Compound	Symmetry	Case	Functional	Remark	Electron effective mass [m_0]
RbLiTeBr₄Cl₂	C2	-	r2SCAN meta-GGA	-	1.37
C22H12S2	P21	+4.5% shear strain between [010] and [100]	r2SCAN+D3(BJ)	doubtful: this method may have relaxed the cell to another structure than the given one	2.27
BePb₃S₄	I4̄2m	-	DFT (PBEsol)	doubtful: the gap is so narrow that the bands may be inverted	0.91
Mg₂KAlTe₄	I4̄2m	-	DFT (PBEsol)	doubtful: it relaxed to a cell whose proportions differ from the given one's by over 8%	0.18
NaLaRuH₆	F4̄3m	-	r2SCAN meta-GGA	-	0.75
GaAl₂P₃	Cc	+1% uniaxial strain along [100]	DFT (PBEsol)	-	0.34
Rb₃NbSeTe₃	R3m	-	DFT-LDA	-	0.91
Ba2ZnO3	Immm	-	HSE06 hybrid DFT	-	0.61
Zr3Pt2NiGe3	P3m1	-	DFT (PBEsol)	-	1.11
PbMoO₄	I4₁/a	at 16 GPa	r2SCAN meta-GGA	-	0.92
W₃MoSe₄Te₄	Cm	-1% uniaxial strain along [100]	rev-vdW-DF2	doubtful	0.53
Ca₅O₄Se	C2/m	-	DFT (PBEsol)	doubtful	0.53
rhombohedral perovskite LaAlO₃	-	+3.6% shear strain between [1-100] and [11-20]	DFT (PBEsol)	-	0.65
C2H12Tl2N2	P21/c	-	MVS	doubtful	1.20
C₄H₈N₂O₃	P2₁	at 2 GPa	r2SCAN+D3(BJ)	-	3.01
Ti2P2O9	P21/c	+0.8% uniaxial strain along [010]	DFT (PBEsol)	doubtful	4.55
KSbI₄	C2/m	-	rev-vdW-DF2	doubtful	0.64
Mg₂Cd₆S₅Se₃	P3m1	on the lattice of Mg2Zn6S5Se3	DFT (PBEsol)	-	0.15
Cu2HgSiSSe3	Cm	-	optB88-vdW+U	-	0.08
Li5PS4Cl2	Amm2	-4.5% uniaxial strain along [010]	DFT-LDA	-	1.21
CuHSe	Ama2	-	DFT (PBEsol)	doubtful: the gap is so narrow that the bands may be inverted	0.13
CaZnTeSO₈	P3m1	-	r2SCAN meta-GGA	-	0.50
NaNbS2	P-6m2	-2% biaxial strain in the (0001) plane	HLE17	-	0.65
C₄H₉PO₄S	Pc	+2% uniaxial strain along [001]	rVV10	doubtful	2.20
C26H26Br2N2Te3	P-1	-	r2SCAN+D3(BJ)	-	1.65
C₂H₈IN	C2/m	-	mTASK	-	0.88
CdZnSe₂	Pmc2₁	-	DFT-LDA	-	0.06
C7H6As2	P21	-	HSE06+D3	-	1.44
Rb₂LiI₃Br₆	C2/m	-	r2SCAN meta-GGA	-	0.89
K2MnCl4Br2	I4/mmm	+2.4% uniaxial strain along [001]	DFT-LDA	-	0.67
Al2CuAgO4	P-6m2	-	mBJ	-	0.92
ZrSiSe4	I41/amd	-	TASK	-	0.31